DFT results

## H-covered Si(001)-2×1, reaction H* + H* → H2(g) (recombinative desorption) at neighbouring atoms of two dimers in one row (Si-H and Si-H), 2.36 nm² slab cell
transition-state theory on ωB97M-V//r2SCAN+rVV10 results
remark: r2SCAN+rVV10 missed its lab check on barriers
log k (base 10, s⁻¹), 400 °C: -6.9
log k (base 10, s⁻¹), 600 °C: -2.1
log k (base 10, s⁻¹), 800 °C: 1.0
log k (base 10, s⁻¹), 1000 °C: 3.1